First-principles data

Formula & Case & Method & Remark & ¹⁷O quadrupole coupling constant (C_Q) [MHz] \\
\hline
amorphous InGaZnO4 (cooled at 3 K/ps) & O atom (bonded to 3 In; 3.92 Å from the defect) at an O vacancy holding one H (charge -1; as H on metal; the missing O was bonded to 2 In and 1 Ga; nearest metals Ga at 1.7 Å, In at 1.8 Å, In at 2.2 Å, Ga at 3.3 Å and Zn at 3.5 Å) & HSE06 on r2SCAN geometries & such values missed their lab check; a learned potential made the glass; it may ionize in a larger cell; metals trap two of the electrons, and in HSE06 such forms are almost never as stable as charge +1 & 4.28 \\